Calculated properties

| formula | symmetry | functional | reflectance (450 nm) [%] | reflectance (550 nm) [%] | reflectance (633 nm) [%] | reflectance (650 nm) [%] |
|---|---|---|---|---|---|---|
| Y₂MgN | #194 | r²SCAN | 44 | 52 | 63 | 64 |
| Y₂MgRh₅B₂ | #127 | r²SCAN | 46 | 49 | 53 | 52 |
| La3Zn3Ge2 | Cmcm | r²SCAN | 45 | 47 | 49 | 49 |
| Mg₂In₂Sn | #15 | r²SCAN | 72 | 75 | 80 | 81 |
| Pt₈ZnB₂ | #12 | r²SCAN | 50 | 57 | 60 | 61 |
| YCoSiN | P4/nmm | r²SCAN | 34 | 34 | 29 | 30 |
| Pt2Ag3Au4 | C2/m | r²SCAN | 54 | 59 | 63 | 64 |
| V₃Au₂ | #139 | r²SCAN | 60 | 61 | 57 | 57 |
| CdBiSb | #1 | r²SCAN+rVV10 | 74 | 72 | 74 | 75 |
| BaCa₂YAu₄ | #166 | r²SCAN | 30 | 54 | 52 | 55 |
| Ca₃Hf₂NbN₆ | #12 | r²SCAN | 32 | 24 | 17 | 16 |
| Ba₃InAlSn₂ | #44 | r²SCAN | 45 | 45 | 42 | 42 |
| Au₈GaGe₂ | #10 | r²SCAN | 64 | 71 | 75 | 76 |
| Sc2GeN | R-3m | r²SCAN | 52 | 54 | 52 | 52 |
| YNb₂Ir₂ | #139 | r²SCAN | 45 | 47 | 46 | 45 |
| SrHfCu₄Al₂ | #187 | r²SCAN | 48 | 54 | 49 | 50 |
| Fe₃Al₂Si | #194 | r²SCAN | 55 | 52 | 52 | 52 |
| SrAu₃Zn₂ | #63 | r²SCAN | 61 | 70 | 68 | 67 |
| Ta4Mn3Fe | Pmmm | r²SCAN | 59 | 58 | 57 | 57 |
| Li₃Pt₂P | #141 | r²SCAN | 55 | 52 | 49 | 48 |
| SrAu₂Sb₂ | #11 | r²SCAN+rVV10 | 47 | 47 | 46 | 46 |
| Ca4Bi2Sb | I-42d | r²SCAN+rVV10 | 41 | 35 | 28 | 26 |
| V₂MoCr₂ | #166 | r²SCAN | 58 | 61 | 60 | 60 |
| Zr2Ti5Ni2Al | P4/mbm | r²SCAN | 54 | 58 | 59 | 59 |